Formula	Theory	Remark	Result
TiN/AlAs (001) stack	DFT-r2SCAN	-	interface energy 1.75 J/m²
Rh (111) coating on thortveitite-type Sc₂Si₂O₇ (111)	r2SCAN+rVV10	-	spacing 2.03 Å
vertical PbO/MoS₂ heterostructure of monolayers	r2SCAN+rVV10 with HSE06 band edges	-	electron barrier from the lower sheet into the upper 2.13 eV
Fddd Sc₂Se₃ (001)/Cc Cu₂GeS₃ (010)	r2SCAN+rVV10	-	work of separation 1.13 J/m²; shortest distance across 2.41 Å; interface dipole -0.612 eV
P4₂/mnm RuO₂ (101)/P-3m1 Nd₂O₂Se (0001), lattice match 2	r2SCAN+rVV10	this method failed a lab check: work of separation	work of separation 1.45 J/m²
Fd-3m Si (111) on Fddd Ag₂SO₄ (001)	r2SCAN+rVV10 with HSE06 band edges	-	valence offset (film less substrate) 1.82 eV; conduction offset (film less substrate) -0.227 eV
vertical MoTeS/PdSe₂ heterostructure of monolayers	r2SCAN+rVV10 with HSE06 band edges	this method failed a lab check: barrier for holes	hole barrier from the lower sheet into the upper 0.200 eV
Cmcm YGe (010)/P4₂/mnm TiO₂ (100)	r2SCAN+rVV10	-	shortest distance across 2.15 Å; interface dipole -2.91 eV
Cmc21 ZrGeTe4(010) on I41/a SrMoO4(001)	r2SCAN+rVV10 with HSE06 band edges	-	valence offset (film less substrate) 3.35 eV; conduction offset (film less substrate) -1.19 eV
P6₃/mmc PtSn (10-11)/P6₃/mmc MoTe₂ (0001)	r2SCAN+rVV10	-	shortest distance across 2.57 Å; interface dipole 0.505 eV
Amm2 BaTiO₃ (010) on P6₁ In₂Se₃ (10-10)	r2SCAN+rVV10 with HSE06 band edges	-	valence offset (film less substrate) -1.90 eV; conduction offset (film less substrate) -0.250 eV
Fm-3m Cu(110) on Pnnm PtO2(100), fit 2	r2SCAN+rVV10 with HSE06 band edges	this method failed a lab check: a barrier's change between two metals on one substrate	electron barrier 0.966 eV; hole barrier 1.15 eV